Calculated properties

According to DFT-r2SCAN, an Al contact on c-BN (110) has a specific interfacial energy of 2.62 J/m2. At the r²SCAN with HSE06 band edges level, a VNi2Ga contact on 3C-SiC (100) (remark: this method failed its lab check) shows a Schottky barrier height for electrons of 0.63 eV and a Schottky barrier height for holes of 1.59 eV. At the r²SCAN with HSE06 band edges level, an YIn3 contact on Ga2AsSb (001) (remark: this method failed its lab check) shows a Schottky barrier height for electrons of 0.01 eV and a Schottky barrier height for holes of 0.41 eV. According to r²SCAN with HSE06 band edges, a NbIr contact on Si (111) (remark: this method failed its lab check) has a Schottky barrier height for electrons of 0.55 eV and a Schottky barrier height for holes of 0.57 eV. According to r²SCAN+rVV10, NbB2 (11-20) on top of Si2N2O (110) (remark: this method failed a lab check: work of separation) has a work of separation of 2.17 J/m2. According to HSE06 with r²SCAN's spin-orbit shift, ZrNI on MoSe2 has a calculated bandgap of MoSe2 of 1.795 eV and a calculated bandgap of ZrNI of 1.168 eV. At the DFT-r2SCAN level, Sb_Si at the NiSi(212)/Si(001) interface (1.69×10¹⁴/cm²) (remark: a lone dopant may differ; an idealized interface; this method failed its lab check) shows an electron barrier height of 0.40 eV and a valence-band Schottky barrier of 0.38 eV. At the r²SCAN with HSE06 band edges level, Ba3Zr on amorphous HfO2 (remark: a learned potential made the glass; doubtful) shows a Schottky barrier height for holes of 4.614 eV. At the r²SCAN+rVV10 with HSE06 band edges level, Ir (111)/litharge-type PbO (001) shows a Schottky barrier height for electrons of 0.78 eV. At the r²SCAN+rVV10 level, Y5Si3 (0001) on top of TiRu (111) shows a work of separation of 3.93 J/m2, a shortest nearest-neighbor distance across the interface of 2.40 Å and a ΔΦ (Y5Si3 relative to TiRu) of -0.43 eV. According to DFT-r2SCAN, a-Ta0.6Nb0.4O2.5/4H-SiC (remark: a learned potential made the glass) has a density of the dielectric of 5.478 g/cm³ and an insulator ε∞ of 3.893. At the r²SCAN+rVV10 with dielectric-dependent hybrid r²SCAN band edges level, CuGaSe2 (110) grown on AlGaAs2 (112) [zincblende (110)], fit 2 (remark: not checked against measurements) shows a hole barrier from CuGaSe2 into AlGaAs2 of 0.09 eV and an electron barrier from AlGaAs2 into CuGaSe2 of -0.45 eV. According to r²SCAN+rVV10, Pnma CaZrO3(010) on Pnnm FeP2(101) has a work of separation of 1.71 J/m2, a shortest nearest-neighbor distance across the interface of 1.70 Å and an interface dipole Δ of -1.33 eV. At the r²SCAN+rVV10 level, P43212 Y2Ge2O7(001) on Pn-3m Ag2O(100) shows a shortest nearest-neighbor distance across the interface of 2.11 Å. According to r²SCAN+rVV10, InGa3N4 (010) [wurtzite (11-20)] on top of AlGa3N4 (010) [wurtzite (11-20)] has a work of separation of 4.41 J/m2, a shortest nearest-neighbor distance across the interface of 1.85 Å and an interface dipole Δ of -0.19 eV. According to a dielectric-dependent hybrid + spin-orbit coupling, the interface of PbHf0.25Ti0.75O3 with KTaO3 grown on PbHf0.25Ti0.75O3(001) (remark: this method failed a lab check: barrier for electrons) has an electron barrier from PbHf0.25Ti0.75O3 into KTaO3 of 0.215 eV.